- La3Fe2Ge2 (Immm, no. 71): HSE06 electronic DOS in a window of about ±0.2 eV centered on the Fermi energy 0.457 states/eV per atom
- Ba4Ga6O12S (I-43m, no. 217): HSE06 threshold energy for strong absorption (10 per micrometer) 5.086 eV, R(589 nm) 7.444 %, n(589 nm) 1.750, extinction coefficient k at 589 nm 0.000, n(193 nm) 1.787, extinction coefficient k at 193 nm 0.458